DFT results

We ran r2SCAN on Y₂ZrO₅ in Pnma, No. 62 and found that its bulk modulus is 154 GPa. When the (120) surface plane of Y₅Rh₄ in Pnma, No. 62 is calculated with r2SCAN, the surface energy is 1.25 J/m2. When Cs₂LiY₃Se₆ in P321, No. 150 is calculated with r2SCAN+rVV10, the volume is 31.3 Å³/atom. We ran r2SCAN+rVV10 on AgW₂S₄I in P2/c, No. 13 and found that its formation energy is -0.74 eV/atom. When the (011̄2) surface plane of MgSnF₆ in R3̄, No. 148 (against: Si) is calculated with band alignment (HSE06, as a correction to r2SCAN+rVV10), the barrier for electrons from silicon by HSE06 at the most stable face is -0.40 eV, the barrier for holes from silicon by HSE06 at the most stable face is 7.09 eV and the limiting barrier from silicon by HSE06 is -0.40 eV. We ran the study of a defect (r2SCAN+rVV10, against HSE06's band edges) on a H interstitial defect (Hᵢ) in SbSi₂As₉Te₃Se₃ in R3, No. 146 and found that its defect's formation energy in mid-gap, under the growth that favours it is 1.07 eV. Experiment gives NaAlSiO4 (P63) a density of 2.619 g/cm³ (nepheline, hexagonal). We ran r2SCAN on nepheline (NaAlSiO₄) and found that its density is 2.68 g/cm³, its energy above competing phases is 6 meV/atom and its cohesive energy is 5.93 eV/atom. When Ca3SbBO3 in P63/mmc (gap: HSE06) is calculated with the Bethe-Salpeter equation (on r2SCAN's bands, from HSE06's gap), the photon energy of the first bright exciton (counted from HSE06's gap) is 2.74 eV. We ran HSE06 on Cs3Li2CuTe3 in Cmme and found that its calculated least direct gap is 2.99 eV and its calculated band gap with spin-orbit coupling is 2.66 eV. When InAlO₃ in Pnma, No. 62 is calculated with derived from a search for surface states (r2SCAN), the share of the crystal's semilocal gap that the face keeps is 100 %. We ran the study of doping limits (r2SCAN+rVV10, against HSE06's band edges) on CsRbMg₂P₂ in P4/nmm, No. 129 and found that its p-type doping limit above the valence-band top is -0.35 eV, its n-type doping limit below the conduction-band bottom is -0.34 eV and its higher doping limit is -0.34 eV. When Ba₆Zr₄O₁₃ in P4/mmm, No. 123 is calculated with r2SCAN, the formation energy is -3.36 eV/atom. We ran HSEsol on Zn₄Ta₂O₉ in P3̄c1, No. 165 and found that its volume is 10.7 Å³/atom. When CaMgMo₂O₈ in C2/m, No. 12 is calculated with HSE06, the calculated band gap is 5.84 eV. When a neutral Al vacancy in TaPtAl in Imma is calculated with r2SCAN, the change of the net moment by a vacancy is 0.73 μB. We ran r2SCAN on KLiNb2O4 in P-3m1 and found that its shear modulus is 102 GPa and its Young's modulus is 252 GPa. When Sr2MgCrO6 in Fm-3m is calculated with r2SCAN+U, the volume is 11.5 Å³/atom. When Ba₄VN₄ in P1̄, No. 2 is calculated with r2SCAN, the density is 5.30 g/cm³, the energy above competing phases is 26 meV/atom and the cohesive energy is 4.58 eV/atom. When CaY₂Se₄ in I4̄2d, No. 122 is calculated with r2SCAN+rVV10, the volume is 23.7 Å³/atom. We ran r2SCAN+rVV10 on In₂SbTe in R3m, No. 160 and found that its density is 5.72 g/cm³, its energy above competing phases is 68 meV/atom and its cohesive energy is 2.90 eV/atom. When the (001) surface plane of Cs₂MgCl₄ in I4/mmm, No. 139 is calculated with r2SCAN+rVV10, the surface energy is 0.15 J/m2. Experiment gives Ti (P63/mmc) a work function of 4.33 eV (clean surface in vacuum). We ran r2SCAN on the (10-10) surface of alpha-Ti in P63/mmc and found that its work function is 3.87 eV. When Cu2AuBeZn in I4mm is calculated with r2SCAN, the volume is 12.4 Å³/atom. We ran r2SCAN on CdZnSn₂O₆ in Pmc2₁, No. 26 and found that its shear modulus is 79 GPa and its Young's modulus is 207 GPa. We ran r2SCAN on ZrRe4Ge2 in P42/mnm and found that its shear modulus is 98 GPa and its Young's modulus is 261 GPa. When Cs2Gd5Au2As5 in I4/mmm is calculated with r2SCAN (remark: the magnetic order is undecided), the largest atomic moment is 7.04 μB, the magnetisation is 0.00 T, the size of the spin polarisation at Fermi level is 0.00 % and the lead of parallel spins over the best other order is -5 meV per magnetic atom. When Mg2GeO4 in Pnma is calculated with r2SCAN+rVV10, the formation energy is -2.60 eV/atom. We ran r2SCAN+rVV10 on ZnAl₂SnSb₄ in I4̄, No. 82 and found that its shear modulus is 30 GPa and its Young's modulus is 75 GPa. When Pb₂Zr₂O₇ in Imma, No. 74 (NSP calculation) is calculated with r2SCAN, the volume is 14.0 Å³/atom. When a neutral C monovacancy (V_C) in Cr₃SnC₆SbTe₂ in P2₁/m, No. 11 (in the carbon-rich limit) is calculated with r2SCAN, the formation energy is 7.79 eV. When RhAuAl₂ in Cmme, No. 67 is calculated with r2SCAN, the shear modulus is 88 GPa and the Young's modulus is 226 GPa. We ran r2SCAN+U on Ca2Fe10O17 in P321 (elements: metals) and found that its energy of the cheapest swap of two unlike atoms is 0.13 eV.